DFT results

Crystal & Space group & System & Theory & Remark & Result \\
\hline
HfTiNbSn & P4mm, #99 & (110) surface, 9.9-Å-thick slab & HSE & - & mean density of states in a window of roughly ±0.2 eV centred on E$_F$ 0.662 states/eV per atom \\
ScGe$_3$ & Cmcm, #63 & (001) surface, 9.5-Å-thick slab & HSE & doubtful: it includes the strain energy of another functional's geometry & surface energy 1.12 J m⁻² \\
MnRuBi$_2$P$_2$ & Pm, #6 & - & r²SCAN & - & ΔE$_f$ -0.14 eV per atom \\
K$_2$VCl$_3$F & Immm, #71 & (010) surface, 9.8-Å-thick slab & HSE12s & not the ground state & VBM depth below vacuum 5.01 eV \\
Fe$_6$BSi$_2$ & P31m, #157 & point defect V$_{\mathrm{Fe}}^{0}$ (13-fold site), vs. pure elements, 27 atoms/cell & DFT-LDA & doubtful: it includes the strain energy of another functional's geometry & energy of formation 1.73 eV \\
Hf$_3$SSe$_2$Te$_3$ & R3, #146 & two-dimensional structure, number of layers: 2 & rev-vdW-DF2 & - & mean density of states in a window of roughly ±0.2 eV centred on E$_F$ 0.252 states/eV per atom \\
BaCa3Ru4O12 & Pm & - & MS-PBEl & doubtful & net magnetization 0.40 μB per atom \\
ZrVSi2O7 & C2 & neutral Cu interstitial, 33-atom cell & GGA-PBEsol & - & max. displacement of host atoms 1.066 Å \\